Calculated properties

Q: What does r2SCAN, with independent particles give for AlLa3O [#221]?
A: The film's extinction coefficient k at 365 nm is 2.08 and the film's refractive index n at 365 nm is 1.33.

Task: estimate the r2SCAN, with independent particles result for V5GeB2 [#140].
Answer: film's extinction coefficient k at 365 nm 2.69 and film's refractive index n at 365 nm 3.06

Q: What does r2SCAN, with independent particles give for NbHfC2 [#166]?
A: The film's extinction coefficient k at 365 nm is 1.97 and the film's refractive index n at 365 nm is 3.15.

Q: What does r2SCAN+U with the gap of HSE06, with independent particles give for Cu3Sr2O5 [#71]?
A: The film's extinction coefficient k at 365 nm is 1.10 and the film's refractive index n at 365 nm is 2.67.